Computed values

We ran r2SCAN+U on miguelromeroite (Mn5(HAsO4)2(AsO4)2·4H2O) and found that its bulk modulus is 75 GPa.

When Ga2In2FeZnO7N (Cm) is calculated with r2SCAN+U, the bulk modulus is 170 GPa.

When Cr2Ti5C7 (P-1) is calculated with DFT-r2SCAN, the bulk modulus is 257 GPa.

When Sn18MgS41 (P1) is calculated with r2SCAN+rVV10, the bulk modulus is 28 GPa.

We ran DFT-r2SCAN on GaCrVN (Pmma) and found that its bulk modulus is 150 GPa.

When BiGdO3 (P2_1/m) is calculated with DFT-r2SCAN, the bulk modulus is 95 GPa.

We ran DFT-r2SCAN on NiCu3 (R-3m) and found that its bulk modulus is 175 GPa.

We ran r2SCAN+rVV10 on AgSbO2(OH)2 (P21/c) and found that its bulk modulus is 89 GPa.

We ran DFT-r2SCAN on OsRe2WC2 (P3m1) and found that its bulk modulus is 410 GPa.

We ran DFT-r2SCAN on Cu2C3S3 (P-1) and found that its bulk modulus is 62 GPa.

We ran r2SCAN+rVV10 on Mn3S4 (C2/m) and found that its bulk modulus is 40 GPa.

When Zn4Pd3Co2 (P4/nmm) is calculated with DFT-r2SCAN, the bulk modulus is 154 GPa.

When HgZnSe2 (R3m) is calculated with r2SCAN+rVV10, the bulk modulus is 59 GPa.

When PdFeSb4 (P2/m) is calculated with r2SCAN+rVV10, the bulk modulus is 90 GPa.

We ran DFT-r2SCAN on MnAlF7 (Imma) and found that its bulk modulus is 46 GPa.

When Na3HfRuO6 (R-3c) is calculated with DFT-r2SCAN, the bulk modulus is 68 GPa.